| Formula | Space group | Case | Functional | Remark | Result |
|---|---|---|---|---|---|
| cubic indium phosphide | #216 | complex formed by carbon substituting for phosphorus and carbon substituting for phosphorus, charge +1, spin 1/2, about Cs symmetry, nucleus: P with 4 In at 2.54 to 2.61 Å, 4.88 Å from the atom with the most spin, mean of 2 alike | HSE06 | this charge is never the stable one; the isotropic part lacks core polarization | isotropic ³¹P hyperfine coupling constant 83.9 MHz; ³¹P anisotropic hyperfine coupling constant b (A∥ = a + 2b) 8.84 MHz |
| F interstitial in amorphous In-Zn-O (In:Zn = 1:3) | - | site-averaged value | HSE06 (relaxed in HSE06) + transition-state theory with r2SCAN prefactors | a learned potential made the glass; not checked against measurements; a lower hop is often missed; one hop doesn't show how mobile it is | log₁₀ of the minimum-barrier F site-to-site hop rate (per s), charge -1, at 100 °C 1.9; log₁₀ of the minimum-barrier F site-to-site hop rate (per s), charge -1, at 250 °C 5.0; log₁₀ of the minimum-barrier F site-to-site hop rate (per s), charge -1, at 400 °C 6.8 |
| germanium dangling bond back-bonded to three germanium atoms near the interface of SiO2 with Ge(001) | - | 0.7 Å into the Ge from interface 1, total charge 0, reaction: Ge• + HCl → Ge-Cl + H | HSE06 | one path at one site in one model; the released atom ends up bonded, not free; an end point may not be fully relaxed; the reactants have a lower arrangement; not checked against measurements | ΔEIS vs. DB⁰ + HCl(g) 0.90 eV |
| sinoite (disilicon dinitride oxide) | - | vanadium substituting for silicon, charge +1, atom: O with 1 Si at 1.65 Å and 1 V at 1.73 Å, 1.7 Å from the defect | r2SCAN ΔSCF | such values missed their lab check | binding-energy shift of the O 1s photoemission peak from its position in the defect-free material 0.31 eV; initial-state component of the oxygen 1s XPS chemical shift, referenced to the defect-free host 1.36 eV; screening contribution to the O 1s binding-energy shift with respect to the pristine crystal -1.05 eV |